First-principles data

HSE06 run on Al1 Y2 Zn1 [Fm-3m], Mg_Zn defect, substitution level 1/8 finished: density of states within about 0.4 eV of the Fermi level = 0.474 states/eV per atom
rVV10 run on Hf2 S10 Sn2 Zr1 [Cm], ultrathin sheet, 2 ML finished: cleavage energy = 0.4 J/m2
LDA run on LaHg2, (11-20) film, about 8 Å thick, with Cd for the outermost Hg finished: work function = 4.0 eV
r2SCAN run on Sc4Ge3 [I-43d] finished: formation energy = -1.0 eV/atom
r²SCAN+rVV10 run on BiNiF6 [R-3], Ge substituting for Bi, 1 in 4 (remark: doubtful: the cell isn't fully relaxed) finished: density of states within about 0.4 eV of the Fermi level = 0.226 states/eV per atom, spin polarisation near the Fermi level = 5.88 %, net spin moment of the cell = 6.087 μB, largest spin moment on one atom = 1.920 μB
r2SCAN run on Cu1 In2 Mn1 S4 [I-42m], neutral V_In defect, supercell size: 32 atoms finished: mean outward shift of the defect site's first shell of neighbours = -0.093 Å, largest shift of a host atom = 0.203 Å
PET-OMAD-S (machine-learned potential) run on Al2 As1 In4 P2 Sb3 [Pm] finished: longitudinal speed of sound in a polycrystal = 4.117 km/s, transverse speed of sound in a polycrystal = 2.190 km/s, elastic Debye temperature = 239.2 K
r2SCAN run on PdNiGe2 [P21/m], (010) surface, 5.3 Å film finished: mean distance to the nearest neighbour = 2.342 Å, distance between the film's outermost nuclei = 3.413 Å, shortest distance between two atoms = 2.277 Å